Computed values

formula	symmetry	system	theory	remark	result	experimental value
CsCoC4O4	I-4	Cl_O, 1 in 16	PBEsol	doubtful	computed largest Eg near the Fermi energy 1.527 eV	-
HfSn3S6Se2	C2/m	neutral F interstitial, 24-atom cell	HSE06	-	computed largest Eg near the Fermi energy 0.967 eV; computed highest occupied to lowest unoccupied eigenvalue gap 0.000 eV	-
Y2S3	Pnma	As_S (5-fold site), 4.17% As	HSE12s	-	computed largest Eg near the Fermi energy 1.196 eV; computed highest occupied to lowest unoccupied eigenvalue gap 1.196 eV; total magnetic moment per cell 1 μ_B; largest atomic spin magnetic moment 0.479 μ_B	undoped Y2S3 (monoclinic, P21/m): band gap = 2.58 eV
CsO3Cl	R3m	S_Cl, 1 in 7	r²SCAN	-	computed largest Eg near the Fermi energy 3.095 eV; computed highest occupied to lowest unoccupied eigenvalue gap 2.143 eV	-
Mg2SnSiAs4	I-4	-	r²SCAN+D3(BJ)-ATM	-	computed largest Eg near the Fermi energy 1.634 eV; computed highest occupied to lowest unoccupied eigenvalue gap 1.634 eV	-
InAlAsSb	P3m1	In_Al^0, 36-atom cell	r²SCANh	-	computed largest Eg near the Fermi energy 0.773 eV; computed highest occupied to lowest unoccupied eigenvalue gap 0.773 eV	-
BiSO	I4/mmm	V_S^0, 30-atom cell	DD-RSH-CAM	-	computed largest Eg near the Fermi energy 1.379 eV; computed highest occupied to lowest unoccupied eigenvalue gap 1.379 eV	-
B4PAs2Sb	R3m	Si substituting for B (next to 4 As), 1 in 16	PBEsol	-	computed largest Eg near the Fermi energy 0.279 eV; computed highest occupied to lowest unoccupied eigenvalue gap 0.000 eV	-
La3BiO7	Cmcm	Lu substituting for La (7-fold site), 1 in 12	r²SCAN+D3(BJ)	-	computed largest Eg near the Fermi energy 1.999 eV; computed highest occupied to lowest unoccupied eigenvalue gap 1.999 eV	-
double perovskite Cs2NaSbCl6	Fm-3m	O_i^0, 30-atom cell	DSH	-	computed largest Eg near the Fermi energy 5.306 eV; computed highest occupied to lowest unoccupied eigenvalue gap 5.306 eV	-
La2GeI2	R-3m	Te_I, 12.5% Te	HSE06	-	computed largest Eg near the Fermi energy 0.503 eV; computed highest occupied to lowest unoccupied eigenvalue gap 0.000 eV	-
alpha-B	R-3m	Mn substituting for B (6-fold site), 1 in 48	r²SCAN+rVV10	-	computed largest Eg near the Fermi energy 0.580 eV; computed highest occupied to lowest unoccupied eigenvalue gap 0.580 eV	undoped B (phase not stated): band gap = 1.55 eV (298 K)
KNaTl2Br4	P2/m	-	r²SCAN+rVV10	-	computed largest Eg near the Fermi energy 3.313 eV; computed highest occupied to lowest unoccupied eigenvalue gap 3.313 eV	-
HfZrSn2S8	I-4m2	-	HSE06	-	computed largest Eg near the Fermi energy 1.940 eV; computed highest occupied to lowest unoccupied eigenvalue gap 1.940 eV	-
InGaAlAs3	C2	Bi_As (next to 1 Al, 1 Ga and 2 In), 1 in 18	PBEsol	-	computed largest Eg near the Fermi energy 0.252 eV; computed highest occupied to lowest unoccupied eigenvalue gap 0.252 eV	-
Mn2FeTaO6	R3	-	r²SCAN0	-	computed largest Eg near the Fermi energy 3.784 eV; computed highest occupied to lowest unoccupied eigenvalue gap 3.784 eV; largest atomic spin magnetic moment 4.389 μ_B	-